First-principles data

compound, symmetry, system, theory, result
Mg₂TiPt₃ intermetallic, P4/mmm, -, DFT (r2SCAN), bulk modulus B0 150 GPa
NaAg(CO3)2, I4/mmm, -, DFT (r2SCAN), heat of formation -1.15 eV/atom
Zr5Sn2Te2S10, Cm, -, r2SCAN+rVV10, density 4.33 g/cm^3; energy relative to competing phases 67 meV/atom; atomisation energy per atom 5.23 eV/atom
KRuO₃ (potassium ruthenium oxide), R3̄m, -, hybrid DFT (HSE06), theoretical electronic band gap 2.34 eV
RbFeSi2O6, P1, -, r2SCAN+U, atomic volume 15.8 Å^3/atom
Re₄GdGeSi, P2/m, -, DFT (r2SCAN), heat of formation -0.38 eV/atom
KZnP (potassium zinc phosphide), P6₃/mmc, "gap: HSE06, wavelength: 589, thickness: 500", DFT (r2SCAN), theoretical Kane energy at the minimum direct band gap 6.16 eV
Rh₂Au₆Ga₃ intermetallic, Immm, spin polarization neglected, DFT (r2SCAN), atomic volume 16.3 Å^3/atom
Zr₅Sn₃O (zirconium tin oxide), P6₃/mcm, -, DFT (r2SCAN), atomic volume 19.8 Å^3/atom
La2VMoO6, P21/c, -, r2SCAN+U, density 6.74 g/cm^3; energy relative to competing phases 8 meV/atom
Hf₂Nb₂S₅ (hafnium niobium sulfide), P3m1, -, r2SCAN+rVV10, net magnetization 0.00 μ_B/atom
Mn7Rh3, I41md, -, DFT (r2SCAN), heat of formation -0.36 eV/atom